DFT results

| formula | space group | theory | result |
|---|---|---|---|
| Bi4Sb2Te9 | Cm, monoclinic | r2SCAN+D3(BJ) | average volume per atom 34.2 Å^3/atom |
| PtSeTe | C2/m | rVV10 | Debye temperature ΘD from the average sound velocity 199.0 K |